First-principles data

PBE+U run on monoclinic AgVOF4 (P21/c) finished: a = 5.823 Å, cell length b = 5.324 Å, lattice parameter c = 14.24 Å, conventional-cell β = 100.5 degrees
PBEsol run on monoclinic Ge3Si2C3 (Pm), biaxially strained by +2.4% in the (100) plane finished: a = 4.735 Å, cell length b = 3.430 Å, lattice parameter c = 6.955 Å, D_calc = 4.558 g/cm³, nearest-neighbor distance averaged over all atoms = 1.870 Å, shortest C nearest-neighbour distance = 1.554 Å